DFT results

Formula  Symmetry  Case  Method  Result
AgBSi  P63/mmc  -  GGA-PBE  theoretical band gap 0.00 eV
SnZnO2  I4mm  -  PBE+D3(BJ)  C11 112.2 GPa; C12 117.2 GPa; C13 51.93 GPa; C33 150.8 GPa; C44 21.85 GPa
MoSeO4  P2/m  at 7.5 GPa  optB88-vdW+U  magnetic moment per atom 0.00 μ_B/atom
CuAu-type InMg  -  (110) biaxial strain, ε = -2%  revTPSS  theoretical band gap 0.00 eV